DFT results

Crystal	Symmetry	Case	Theory	Remark	Result
Na2Ga2GeS6	Fdd2	-	r2SCAN meta-GGA	-	electronic permittivity 4.27; ionic permittivity 4.08; refractive index 2.07; birefringence 0.123; reflectance below the gap 0.121; electronic polarisability 32.5 Å³ per formula unit
Sr5P4	Cmce, #64	-	r2SCAN and r2SCAN+rVV10	-	highest polar longitudinal frequency 280 cm-1
AuIn3O6	P-1, #2	-	r2SCAN meta-GGA	-	rms displacement along one axis at 298 K (Au) 0.061 Å; rms displacement along one axis at 298 K (In) 0.068 Å; rms displacement along one axis at 298 K (O) 0.078 Å
BaMg2Sb2	P-3m1	-	r2SCAN+rVV10	-	rms displacement along one axis at 0 K (Ba) 0.041 Å; rms displacement along one axis at 0 K (Mg) 0.061 Å; rms displacement along one axis at 0 K (Sb) 0.040 Å
RbDyZnTe3	Cmcm, #63	absolute temperature 300 K	r2SCAN+rVV10	-	median free path (heat carriers) 16 nm; median speed (heat carriers) 1.4 km/s; median lifetime (heat carriers) 11 ps
Ba2AgTeO6	I4/m, #87	-	r2SCAN meta-GGA	-	vibrational free energy (50 K) 52 meV/atom; vibrational free energy (100 K) 49 meV/atom; vibrational free energy (200 K) 35 meV/atom; vibrational free energy (298 K) 12 meV/atom; vibrational free energy (600 K) -96 meV/atom; vibrational free energy (1000 K) -297 meV/atom
GaAl7O12	R-3, #148	-	HSE06 hybrid DFT	-	electronic permittivity 3.14; refractive index 1.77; birefringence 0.010; reflectance below the gap 0.077; electronic polarisability 17.2 Å³ per formula unit
ordered BaTe0.2S0.8	C2/m, #12	-	r2SCAN+SOC	-	undoped Seebeck coefficient with scattering by density of states (900 K) -882 μV/K
Mn2Al4Si5O18	Cccm	at 600 K	r2SCAN+U	-	frequency below which heat is carried in 100 nm grains (50%) 66 cm-1; frequency below which heat is carried in 100 nm grains (90%) 351 cm-1
CsTmZnTe3	Cmcm	-	r2SCAN+rVV10 and r2SCAN	-	hole Frohlich coupling 1.58; hole polaron binding 26 meV; hole polaron mass 0.57 m_e; mean longitudinal polar phonon 17 meV
Sr2BN2I	P2_1/m, #11	-	r2SCAN meta-GGA	-	rms displacement along one axis at 0 K (Sr) 0.045 Å; rms displacement along one axis at 0 K (B) 0.062 Å; rms displacement along one axis at 0 K (N) 0.065 Å; rms displacement along one axis at 0 K (I) 0.047 Å
C6H2KN3O7	P2_1/m, #11	n-type carriers	r2SCAN+SOC	The electrons are so heavy that they may hop rather than move in bands, which the calculation assumes	highest power factor over relaxation time (300 K) 9.2 ×10¹⁰ W/(m K² s); highest power factor over relaxation time (600 K) 10 ×10¹⁰ W/(m K² s); highest power factor over relaxation time (900 K) 9.6 ×10¹⁰ W/(m K² s)
Cu2ZnSiSe2S2	C2, #5	-	r2SCAN+SOC	-	undoped Seebeck coefficient (best conducting, 900 K) -485 μV/K; undoped Seebeck coefficient (second, 900 K) -482 μV/K; undoped Seebeck coefficient (third, 900 K) -485 μV/K
silver orthophosphate	C2/c, #15	-	r2SCAN meta-GGA	-	highest phonon frequency 1027 cm-1; highest longitudinal phonon frequency at gamma 1027 cm-1; mean phonon frequency 346 cm-1; Debye temperature of the mean phonon frequency 664 K; widest phonon gap 329 cm-1; zero point energy 64.4 meV/atom
BaP2O6	P21/c	-	r2SCAN meta-GGA	-	highest phonon frequency 1310 cm-1; highest longitudinal phonon frequency at gamma 1310 cm-1; mean phonon frequency 494 cm-1; Debye temperature of the mean phonon frequency 948 K; widest phonon gap 89 cm-1; zero point energy 91.9 meV/atom
tribarium tungstate	P-1, #2	-	HSE06 hybrid DFT	-	electronic permittivity 3.85; refractive index 1.96; birefringence 0.060; reflectance below the gap 0.105; electronic polarisability 20.2 Å³ per formula unit